Calculated properties

a-InGaZnO (In:Ga:Zn = 1:2:1), Ga atom (with a share of the trapped electrons; neighbours O at 1.85, 1.92 and 1.97 Å; nearest metal Zn at 2.44 Å; 1.44 Å from the defect) at an O vacancy with one H 2.4 Å away (charge -1; as H on metal; the missing O was bonded to 3 Ga; the metals nearest to the vacant site are Ga at 1.4 Å, Zn at 2.0 Å, Ga at 2.3 Å, Zn at 3.0 Å and Ga at 3.2 Å) by DFT-r2SCAN (remark: a learned potential made the glass; metals trap two of the electrons, and in HSE06 such forms are almost never as stable as charge +1) => additional s electron count in the atom's sphere compared with its defect-free value 0.12
a-InGaZnO (In:Ga:Zn = 5:1:3), In atom (with a share of the trapped electrons; neighbours O at 2.16, 2.24, 2.28, 2.31 and 2.34 Å; nearest metal In at 3.15 Å; 1.87 Å from the defect) at an O vacancy (charge 0; the missing O was bonded to 4 In; nearest metals In at 1.8 Å, In at 1.9 Å, In at 1.9 Å, In at 3.6 Å and In at 3.7 Å) by DFT-r2SCAN (remark: a learned potential made the glass) => additional s electron count in the atom's sphere compared with its defect-free value 0.06
a-InGaZnO (In:Ga:Zn = 3:1:1), In atom (with a share of the trapped electrons; neighbours O at 2.13, 2.19, 2.19 and 2.22 Å; nearest metal In at 3.01 Å; 1.68 Å from the defect) at an O vacancy (charge 0; the missing O was bonded to 3 In; nearest metals In at 1.7 Å, In at 1.9 Å, In at 2.0 Å, In at 3.6 Å and Zn at 3.7 Å) by DFT-r2SCAN (remark: a learned potential made the glass) => additional s electron count in the atom's sphere compared with its defect-free value 0.07
non-crystalline Ga-Zn oxide of metal composition Ga:Zn = 2:1, Ga atom (with a share of the trapped electrons; neighbours O at 1.91, 1.92 and 1.94 Å; nearest metal Ga at 2.67 Å; 1.65 Å from the defect) at an O vacancy (charge 0; the missing O was bonded to 2 Ga and 1 Zn; nearest metals Ga at 1.4 Å, Ga at 1.7 Å, Zn at 2.1 Å, Ga at 3.5 Å and Ga at 3.8 Å) by DFT-r2SCAN (remark: a learned potential made the glass) => additional s electron count in the atom's sphere compared with its defect-free value 0.10
non-crystalline In-Zn oxide of metal composition In:Zn = 1:3, In atom (with a share of the trapped electrons; neighbours O at 2.20, 2.28, 2.29 and 2.31 Å; nearest metal Zn at 2.73 Å; 1.7 Å from the defect) at an O vacancy with one H 3.4 Å away (charge -1; as H on metal; the missing O was bonded to 3 In and 1 Zn; the metals nearest to the vacant site are In at 1.7 Å, Zn at 2.0 Å, Zn at 2.2 Å, Zn at 2.7 Å and Zn at 3.0 Å) by DFT-r2SCAN (remark: a learned potential made the glass; it may ionize in a larger cell; metals trap two of the electrons, and in HSE06 such forms are almost never as stable as charge +1) => additional s electron count in the atom's sphere compared with its defect-free value 0.21
non-crystalline Ga-Zn oxide of metal composition Ga:Zn = 1:1, Zn atom (with a share of the trapped electrons; neighbours O at 2.00, 2.09 and 2.17 Å; nearest metal Ga at 2.44 Å; 5.45 Å from the defect) at an O vacancy holding one H (charge -1; as H on metal; the missing O was bonded to 2 Ga and 1 Zn; nearest metals Zn at 1.7 Å, Ga at 1.9 Å, Zn at 2.5 Å, Zn at 3.0 Å and Ga at 3.1 Å) by DFT-r2SCAN (remark: a learned potential made the glass; metals trap two of the electrons; includes a lasting rearrangement of the glass) => additional s electron count in the atom's sphere compared with its defect-free value 0.08
non-crystalline In-Zn oxide of metal composition In:Zn = 1:5, In atom (with a share of the trapped electrons; neighbours O at 2.14, 2.17, 2.22 and 2.37 Å; nearest metal Zn at 2.55 Å; 3.0 Å from the defect) at an O vacancy holding one H (charge -1; as H on metal; the missing O was bonded to 4 Zn; nearest metals Zn at 1.9 Å, Zn at 1.9 Å, Zn at 2.0 Å, Zn at 2.5 Å and In at 3.0 Å) by DFT-r2SCAN (remark: a learned potential made the glass; it may ionize in a larger cell; metals trap two of the electrons, and in HSE06 such forms are almost never as stable as charge +1) => additional s electron count in the atom's sphere compared with its defect-free value 0.15
non-crystalline In-Ga oxide of metal composition In:Ga = 1:5, Ga atom (with a share of the trapped electrons; neighbours O at 1.95, 2.04 and 2.15 Å; nearest metal Ga at 2.50 Å; 1.75 Å from the defect) at an O vacancy holding one H (charge -1; as H on metal; the missing O was bonded to 3 Ga; nearest metals Ga at 1.8 Å, Ga at 1.8 Å, Ga at 2.0 Å, Ga at 3.3 Å and Ga at 3.6 Å) by DFT-r2SCAN (remark: a learned potential made the glass; metals trap two of the electrons, and in HSE06 such forms are almost never as stable as charge +1) => additional s electron count in the atom's sphere compared with its defect-free value 0.23
non-crystalline Ga-Zn oxide of metal composition Ga:Zn = 1:2, Zn atom (with a share of the trapped electrons; neighbours O at 1.98, 2.12 and 2.34 Å; nearest metal Zn at 2.40 Å; 3.78 Å from the defect) at interstitial H (charge -1; as a hydroxyl; nearest metals Ga at 2.4 Å, Ga at 2.5 Å, Zn at 2.8 Å, Ga at 2.8 Å and Zn at 3.3 Å) by DFT-r2SCAN (remark: a learned potential made the glass; it may ionize in a larger cell; metals trap two of the electrons, and in HSE06 such forms are almost never as stable as charge +1; includes a lasting rearrangement of the glass) => additional s electron count in the atom's sphere compared with its defect-free value 0.14
a-InGaZnO4 model prepared by cooling at 3 K/ps, Zn atom (with a share of the trapped electrons; neighbours O at 1.98, 2.06 and 2.13 Å; nearest metal Ga at 2.44 Å; 1.72 Å from the defect) at an O vacancy holding one H (charge -1; as H on metal; the missing O was bonded to 2 Ga and 2 Zn; nearest metals Ga at 1.6 Å, Zn at 1.7 Å, Zn at 2.0 Å, Ga at 2.5 Å and Zn at 3.4 Å) by DFT-r2SCAN (remark: a learned potential made the glass; it may ionize in a larger cell; metals trap two of the electrons, and in HSE06 such forms are almost never as stable as charge +1) => additional s electron count in the atom's sphere compared with its defect-free value 0.08
non-crystalline In-Zn oxide of metal composition In:Zn = 1:1, Zn atom (with a share of the trapped electrons; neighbours O at 1.98, 2.01 and 2.03 Å; nearest metal In at 2.61 Å; 2.52 Å from the defect) at interstitial H (charge -1; as a hydroxyl; nearest metals Zn at 2.3 Å, In at 2.5 Å, Zn at 2.5 Å, Zn at 2.7 Å and In at 3.0 Å) by DFT-r2SCAN (remark: a learned potential made the glass; it may ionize in a larger cell; metals trap two of the electrons, and in HSE06 such forms are almost never as stable as charge +1; includes a lasting rearrangement of the glass) => additional s electron count in the atom's sphere compared with its defect-free value 0.06
amorphous In-Ga-Zn oxide (In:Ga:Zn = 3:2:1), Ga atom (with a share of the trapped electrons; neighbours O at 1.85, 1.90 and 1.91 Å; nearest metal Ga at 2.38 Å; 1.56 Å from the defect) at an O vacancy holding one H (charge -1; as H on metal; the missing O was bonded to 2 In and 2 Ga; nearest metals Ga at 1.6 Å, Ga at 1.7 Å, In at 2.5 Å, In at 2.9 Å and In at 3.5 Å) by DFT-r2SCAN (remark: a learned potential made the glass; metals trap two of the electrons, and in HSE06 such forms are almost never as stable as charge +1; includes a lasting rearrangement of the glass) => additional s electron count in the atom's sphere compared with its defect-free value 0.09
amorphous Ga-Zn oxide (Ga:Zn = 1:5), Ga atom (with a share of the trapped electrons; neighbours O at 1.88, 1.88 and 1.95 Å; nearest metal Ga at 2.50 Å; 1.79 Å from the defect) at an O vacancy with one H 2.3 Å away (charge -1; as H on metal; the missing O was bonded to 2 Ga and 1 Zn; the metals nearest to the vacant site are Ga at 1.6 Å, Ga at 1.8 Å, Zn at 2.5 Å, Zn at 2.9 Å and Zn at 3.3 Å) by DFT-r2SCAN (remark: a learned potential made the glass; metals trap two of the electrons, and in HSE06 such forms are almost never as stable as charge +1) => additional s electron count in the atom's sphere compared with its defect-free value 0.09